DFT results

La4As3O4 [No. 38] | r2SCAN meta-GGA | formation energy: -2.76 eV/atom
Ta4WIr5 intermetallic [No. 123], Ir-193 Moessbauer spectrometry | r2SCAN meta-GGA | mean isomer shift against Ir metal: 0.87 mm/s
TlI [Cmcm] | r²SCAN+rVV10 | electron effective mass: 0.28 m_e
Ti5Ir6Zn [Immm] | r2SCAN meta-GGA | mean interband ε2 from 800 to 2500 nm: 24